Calculated properties

gas-phase reaction WF4 → WF3 + F by a collision-limit estimate on PBE0-D3(BJ) with Lindemann falloff (remark: not checked against measurements; the products need a change of spin) -> log10 of the upper limit to the rate constant in s⁻¹ at 300 °C in 100 Pa of N2 -27.9
C on O's site in a stack of amorphous HfO2 between Pt(111) electrodes, 1.2 Å from the electrode's outer plane at interface 1, at a site bonded to 2 Hf + 1 Pt, 9.9×10¹³ per cm² by LAK (remark: one site in one model; the defect moves or rebonds away from this site; includes another atom's leaving its site; includes a wider rearrangement of the stack; run without spin; only its sign was checked against measurements) -> electron barrier shift (positive for an increase in effective work function) 0.05 eV
the gas-phase reaction MoOF4 + Si(OH)(OSiH3)3 → MoO(OH)F3 + SiF(OSiH3)3, second reactant: a molecular model of a lone silanol; surface modeled: silica by transition-state theory with Eckart tunneling on PW6B95-D3(BJ)//ωB97X-D3(BJ) (remark: not checked against measurements) -> log₁₀ of the rate coefficient in cm³ molecule⁻¹ s⁻¹ at 100 °C in the high-pressure limit -18.4, log₁₀ of the rate coefficient in cm³ molecule⁻¹ s⁻¹ at 200 °C in the high-pressure limit -18.1, log₁₀ of the rate coefficient in cm³ molecule⁻¹ s⁻¹ at 300 °C in the high-pressure limit -17.8, log₁₀ of the rate coefficient in cm³ molecule⁻¹ s⁻¹ at 400 °C in the high-pressure limit -17.6
cobalt disilicide (CoSi2) (space group Fm-3m), substitutional Fe impurity at the Co site (FeCo) by LAK + defect scattering theory (remark: not checked against measurements) -> residual resistivity per atomic percent in the dilute limit 1.30 μΩ cm per at.%
gaseous InCpMe, name: (cyclopentadienyl)(methyl)indium by ωB97X-D3(BJ) -> In Hirshfeld charge 0.35 e, Hirshfeld charge on the Cp ligand -0.22 e, Hirshfeld charge on the CH₃ ligand -0.13 e, In Hirshfeld spin population 0.52, integrated spin density on the cyclopentadienyl moiety (Hirshfeld partitioning) 0.16, sum of Hirshfeld atomic spin populations over the methyl ligand 0.32
reorganized amorphous SiO2 surface with OH termination after HF adsorption to a coverage of 5.5 nm⁻², reaction HF(g) → HF(surface, split or whole), 1.45 nm² cell by RPA@PBEsol//r²SCAN+rVV10 (remark: not checked against measurements; a rebuilt layer, which a real surface needn't reach; one patch of a glass that a learned potential made) -> mean differential reaction energy over the range from zero to this coverage -0.74 eV
C2H2/Cu(111) by r²SCAN+rVV10//rev-vdW-DF2 (remark: the same calculation in rev-vdW-DF2 missed its lab check on binding energies) -> ΔG_ads (harmonic approximation, 200 °C, 10 Pa) -0.68 eV, ΔG_ads (harmonic approximation, 300 °C, 10 Pa) -0.43 eV, ΔG_ads (harmonic approximation, 400 °C, 10 Pa) -0.18 eV
Rh–Os pair (neutral atoms, isolated), lowest electronic state found, head-on collision, by centre-of-mass energy by scalar-relativistic r²SCAN (remark: not checked against measurements; lacks spin-orbit coupling, which matters here) -> minimum interatomic separation R_min in a collision at 1 eV 1.760 angstrom, minimum interatomic separation R_min in a collision at 3 eV 1.694 angstrom, minimum interatomic separation R_min in a collision at 10 eV 1.558 angstrom, minimum interatomic separation R_min in a collision at 30 eV 1.389 angstrom, minimum interatomic separation R_min in a collision at 100 eV 1.169 angstrom
amorphous In-Ga-Zn oxide (In:Ga:Zn = 4:1:1), hydroxyl's H at interstitial H (charge -1; with two electrons trapped on metals) by LAK on r²SCAN geometries (remark: such values missed their lab check, which had only other elements; a learned potential made the glass; some sites may ionize in a larger cell; some sites aren't minima in HSE06; some sites include a lasting rearrangement of the glass; most sites are probably less stable than at charge +1) -> average absolute value of C_Q(²H) across 16 sites 0.237 MHz, lowest absolute value of C_Q(²H) across 16 sites 0.146 MHz, maximum magnitude of the ²H quadrupolar coupling constant C_Q over 16 sites 0.295 MHz, site-to-site variation in the absolute ²H quadrupole coupling constant C_Q (1σ, 16 sites) 0.046 MHz, size of the quadrupole coupling C_Q of ²H (mean over the 3 sites where its O is bonded to 2 In) 0.223 MHz, absolute ²H quadrupole coupling constant C_Q, averaged over the 3 sites where the attached O is coordinated by 2 In and 1 Zn 0.199 MHz
He–Te pair (neutral atoms, isolated), lowest electronic state found, spin-unrestricted by scalar-relativistic r²SCAN -> total spin squared ⟨S²⟩ at an interatomic distance of 0.35 Å 0.00, total spin squared ⟨S²⟩ at an interatomic distance of 0.4 Å 0.00, total spin squared ⟨S²⟩ at an interatomic distance of 0.45 Å 0.00, total spin squared ⟨S²⟩ at an interatomic distance of 0.5 Å 0.00, total spin squared ⟨S²⟩ at an interatomic distance of 0.6 Å 0.00, total spin squared ⟨S²⟩ at an interatomic distance of 0.7 Å 0.00
aqueous conversion of [ScCl(OH)(H2O)4]⁺ (octahedral, singlet) to [ScCl(OH)(H2O)5]⁺ (pentagonal bipyramidal, singlet), balanced by liquid water by ωB97M-V/SMD//B3LYP-D4 with no outer waters (remark: not checked against measurements) -> change in standard Gibbs free energy at 25 °C 16.6 kJ/mol
amorphous Si3N4 with 4.3 NH2 and 4.3 NH per nm², reaction NH2* + HCOOH → O2CH* + NH3, 1.16 nm² cell, gas at 10 Pa by transition-state theory on optB88-vdW//r²SCAN+rVV10 (remark: r2SCAN+rVV10 missed its lab check on sticking probabilities; its edge-sharing tetrahedra may be unusually reactive; one patch of a glass that a learned potential made; the slab has a lower form) -> Arrhenius activation energy E_a with the adsorbed state as initial state, T = 250 °C 0.91 eV, lg(k/s⁻¹) for the reaction starting from the adsorbed state, 250 °C 4.8, log10(k_−1/s⁻¹) for the reverse step at 250 °C 5.3, log10 of the reaction probability per impingement at T = 250 °C -3.6
the gas-phase dissociative electron attachment e⁻ + ZrHCl2 → ZrHCl⁻ + Cl by B2GP-PLYP-D3(BJ)//ωB97X-D3(BJ) (remark: not checked against measurements) -> thermodynamic energy threshold E_thr at 0 K 4.33 eV
wurtzite-structure Al0.75Sc0.25N with 6.25% cation-site occupancy by silicon and 2.08% charge-compensating metal-site vacancies, (0001) film at -3% biaxial strain, one quasi-random Al32Sc12Si3N48 cell by r²SCAN+rVV10 (remark: not checked against measurements) -> open-circuit LA velocity along c, v_L^D 9.84 km/s
SiO2 on the polar faces of 4H-SiC, Si atom (bonded to 1 H at 1.50 Å and 4 O at 1.69 to 1.74 Å; bonded to the added H; 5.1 Å into the amorphous SiO2 from the interface at the C face (000-1) of 4H-SiC) at interstitial H (charge -1; 4.7 Å into the amorphous SiO2 from the interface at the C face (000-1) of 4H-SiC) in a stack by PBEsol ΔSCF on HSE06 geometries (remark: atoms' shifts narrowly missed their lab check; one small model of the interface; the frozen core made Si's shifts 12% too large in test molecules) -> ΔE_B(Si 2p) relative to the same atom in the defect-free system -2.23 eV, contribution of initial-state effects to the silicon 2p XPS shift compared with the same atom without the defect -1.97 eV, final-state contribution to the Si 2p core-level shift relative to the same atom without the defect -0.26 eV
the reaction CHC* → C2* + H* on Al-terminated Al3Ta(110) by harmonic transition-state theory on optB88-vdW//rev-vdW-DF2 (remark: the same calculation in rev-vdW-DF2 missed its lab check on barriers) -> log10 of the forward rate constant in s⁻¹ at 200 °C 4.7, log10 of the forward rate constant in s⁻¹ at 300 °C 6.2, log10 of the forward rate constant in s⁻¹ at 400 °C 7.3, 300 °C reverse rate constant per site at unit coverages, log10(k/s⁻¹) 11.3